Calculated properties

[r²SCAN] rhombohedral PbNb2O6 (R3): formation enthalpy = -2.6 eV per atom
[r2SCAN+rVV10] RbMg3CdSb3 (Pmm2): theoretical slope of the minimum direct gap vs. ln(V/V0) = 0.46 eV, modulus of hydrostatic compression = 25.2 GPa